r2SCAN meta-GGA run on FeP4 in C2221 finished: ρ_calc = 4.24 g/cc, ΔE vs. competing phases = 27 meV atom⁻¹, cohesion energy = 3.97 eV atom⁻¹ [experiment: density 4.22 g/cm³ (orthorhombic high-pressure (p), 298 K, X-ray density)]
r2SCAN meta-GGA run on Ba3AuSn33 in R3m, rhombohedral finished: ρ_calc = 5.31 g/cc
r2SCAN meta-GGA run on ZrW2N4 in Pbcn, orthorhombic finished: ρ_calc = 10.75 g/cc, ΔE vs. competing phases = -168 meV atom⁻¹, cohesion energy = 6.96 eV atom⁻¹
r2SCAN meta-GGA run on Ho3MnNi4Sb4 in P-43m, cubic finished: ρ_calc = 8.77 g/cc, ΔE vs. competing phases = 62 meV atom⁻¹, total DOS at the Fermi energy = 0.27 per eV per atom
DFT (PBEsol) run on KNaTaWO6 in R3m, rhombohedral finished: ρ_calc = 7.16 g/cc, total DOS at the Fermi energy = 0.15 per eV per atom
r2SCAN meta-GGA run on CuZn2Au3Si2Te8 in P-4, tetragonal finished: ρ_calc = 6.76 g/cc, ΔE vs. competing phases = 62 meV atom⁻¹, cohesion energy = 2.96 eV atom⁻¹
r2SCAN+rVV10 run on thallium bismuth disulfide (TlBiS2) in R-3m, rhombohedral finished: ρ_calc = 7.41 g/cc, ΔE vs. competing phases = -21 meV atom⁻¹, cohesion energy = 3.26 eV atom⁻¹
r2SCAN meta-GGA run on La3Cu4ScO8 in P6_3/mmc, hexagonal finished: ρ_calc = 5.25 g/cc, ΔE vs. competing phases = 76 meV atom⁻¹, cohesion energy = 5.86 eV atom⁻¹